Calculated properties

Formula & Symmetry & System & Method & Theoretical band gap [eV] \\
\hline
intermetallic V$_5$Mo$_4$ & P$\bar{3}$m1 & on the lattice of Nb5Mo4 & HSE06 & 0.0 \\
strontium iridium platinum silicide (Sr$_2$IrPtSi$_2$) & P$\bar{4}$m2 & +1.8% shear strain between [100] and [001] & rSCAN & 0.0 \\